First-principles data

Within transition-state theory on rev-vdW-DF2//r²SCAN+rVV10, (1,3-cyclohexadiene)(p-cymene)ruthenium adsorbed on a full inhibitor layer of acetic acid (bound by AcOH → C2H3O2* + ½ H2; 7.6 per nm²) on bare Ru(0001) (1.57 nm² cell, gas at 10 Pa) (remark: not checked against measurements; with estimated vibrations) is found to have a log10 of the equilibrium fractional coverage by the intact molecule at 250 °C, ignoring reactions of -11.3. Within r²SCAN-D4//ωB97X-D3(BJ), gaseous Bi(SH)2 (name: bis(sulfanyl)bismuth) (remark: not checked against measurements) is found to have a vertical IP of 7.59 eV, a first adiabatic ionization energy of 7.27 eV, an EA (vertical) of 1.52 eV, an AEA of 1.88 eV and a vertical detachment energy (VDE) of the anion of 2.00 eV. Ti(HI)NI2 on the N/Ti-terminated (100) surface of TiN was studied in rev-vdW-DF2 (remark: this method missed its lab check; a bond is so stretched that an adsorbate may be little more than its pieces), where its formation energy relative to Ti(s), HI(g), NH3(g) and H2(g) equals -5.08 eV. Within DFT-r2SCAN, O_i in a-Ga-Zn-O (Ga:Zn = 5:1) (Q = -1, O coordination: 1 × Ga at 1.84 Å, 2 × Zn at 2.02, 2.07 Å) (remark: a learned potential made the glass) is found to have a Bader charge of that O of -1.10 e. The etch step (*NH)3SiF + H2O(g) → (*NH)2SiF(OH) + *NH2 (H2O breaking the Si-N back bond; NH in place of three of the site's O neighbours) on α-cristobalite SiO2(101) with 4.9 Q3 silanols per nm² (1.63 nm² surface cell) was studied in ωB97M-V//r²SCAN+rVV10 with a CCSD(T) cluster correction (remark: not checked against measurements), where its adsorption energy of the unreacted molecule (negative = exothermic) equals -0.67 eV and its energy of reaction, separated reactants to product equals -0.01 eV. monolayer WS2 sandwiched between two MoS2 monolayers in the AbA CaC AbA configuration (stacking notation starts at the bottom, capitals mark anions, common in-plane lattice imposed on the layers) was studied in rev-vdW-DF2 (remark: not checked against measurements), where its interlayer spacing between layers 1 and 2 from the bottom (nearest atomic planes) equals 3.034 Å and its interlayer spacing between layers 2 and 3 from the bottom (nearest atomic planes) equals 3.034 Å. gaseous V(O)H2 (name: dihydridooxovanadium) was studied in ωB97X-D3(BJ), where its zero-point energy correction equals 0.400 eV. An In atom (bonded to 5 O and 1 H; to 5 O without the defect; 1.83 Å from the defect) at interstitial H (charge -1; as H on metal; nearest metals Zn at 1.8 Å, In at 1.8 Å, Ga at 2.6 Å, Zn at 2.9 Å and Zn at 3.0 Å) in amorphous In-Ga-Zn-O (In:Ga:Zn = 1:3:2) was studied in DFT-r2SCAN (remark: not checked against measurements; a learned potential made the glass; usually not the lowest form at this charge; without the cell's charged background, about 0.2 eV higher per unit of positive charge; with the core hole its sign may differ), where its ΔE_B(In 1s, initial state) with respect to the pristine-film In average equals -0.40 eV and its In 1s binding energy shift without final-state effects, relative to the same atom in the absence of the defect equals -0.32 eV. the gas-phase reaction PH3 + H2O → PH2(OH) + H2 was studied in ωB97M-V//PBE0-D3(BJ) (remark: not checked against measurements; the barrier from the reactants' complex may be much higher), where its H_TS − ΣH(separated reactants) at 298 K, one step equals 271.4 kJ mol⁻¹, its ΔG^‡ at 298 K, 1 bar for one step, referenced to isolated reactants equals 311 kJ mol⁻¹, its ΔG^‡ at 500 K, 1 bar for one step, referenced to isolated reactants equals 339 kJ mol⁻¹ and its ΔG^‡ at 700 K, 1 bar for one step, referenced to isolated reactants equals 366 kJ mol⁻¹. Within r²SCAN+rVV10, an unsupported 6-cation-layer HfO2 (100) slab cleaved from the antipolar Pbca phase (hkl in the 10.0 × 5.2 × 5.0 Å cell setting, 2 HCl/26 Å² adsorbed on each face) (remark: not checked against measurements) is found to have a mean cation–chlorine bond length for 1-fold coordinated surface chlorine of 2.39 Å, a mean Bader charge on surface chlorine atoms coordinated to 1 cation of -0.64 e, a mean bond length of surface oxygen with 4 cation neighbours of 2.16 Å, an average net atomic charge (Bader) of surface oxygen with 4 cation neighbors of -1.33 e, an average metal–OH bond length of surface μ_2-OH of 2.14 Å and an avg. OH Bader charge (at the surface, bound to 2 cations) of -0.67 e. Within scalar-relativistic r²SCAN, an isolated Be⁰–Ta⁰ atom pair (different orbitals for different spins, lowest state found) is found to have an expectation value of S² at a separation of 1.6 Å of 0.78, an expectation value of S² at a separation of 1.8 Å of 8.76, an expectation value of S² at a separation of 2 Å of 8.76 and an expectation value of S² at a separation of 2.2 Å of 8.76. An In atom (with a share of the trapped electrons; neighbours O at 2.12, 2.19, 2.39 and 2.42 Å; nearest metal In at 3.10 Å; 1.85 Å from the defect) at an O vacancy (charge 0; the missing O was bonded to 3 In; nearest metals In at 1.8 Å, In at 1.9 Å, In at 2.5 Å, In at 3.2 Å and Zn at 3.5 Å) in amorphous In-Ga-Zn-O (In:Ga:Zn = 2:1:2) was studied in DFT-r2SCAN (remark: a learned potential made the glass), where its defect-induced increase in the s-electron population of the atom's sphere equals 0.14. *N(CH3)2 → *CH3NCH2 + *H on theta-CuAl2(001) (Al-terminated) was studied in rev-vdW-DF2 (remark: this method missed its lab check; the barrier may be too low, as DFT didn't follow the whole path), where its activation energy from the adsorbed reactant equals 0.96 eV. Within r²SCAN+SOC + Boltzmann transport with a constant mean free path, NbRh (No. 51) (crystal structure from r²SCAN, cell edges b, c, a in order of increasing length) (remark: not checked against measurements) is found to have a transverse ordinary magnetoresistance Δρ/ρ_0 (three-axis mean, B × mean free path = 100 T·nm) of 2.6 %, a transverse ordinary magnetoresistance Δρ/ρ_0 (three-axis mean, B × mean free path = 1000 T·nm) of 55 %, an orbital magnetoresistance with field parallel to current (average of three axes, B times mean free path = 100 T nm) of 0.54 % and an orbital magnetoresistance with field parallel to current (average of three axes, B times mean free path = 1000 T nm) of 8.7 %. An O atom (bonded to 2 In and 1 Zn; 3.36 Å from the defect) at an O vacancy holding one H (charge -1; as H on metal; the missing O was bonded to 2 In and 2 Ga; nearest metals Ga at 2.0 Å, In at 2.1 Å, In at 2.2 Å, Ga at 2.2 Å and In at 3.5 Å) in amorphous In-Ga-Zn-O (In:Ga:Zn = 3:2:1) was studied in DFT-r2SCAN (remark: such values missed their lab check; a learned potential made the glass; metals trap two of the electrons, and in HSE06 such forms are almost never as stable as charge +1), where its ¹⁷O NMR quadrupolar coupling parameter C_Q equals 4.79 MHz and its EFG asymmetry parameter η equals 0.44. Within ωB97M-V//ωB97X-D3(BJ), gas-phase cleavage of TaO(OH)2⁺ into TaO(OH) and OH with charge retention on OH (remark: not checked against measurements; spin-contaminated) is found to have a ΔE_diss(0 K) of 10.70 eV.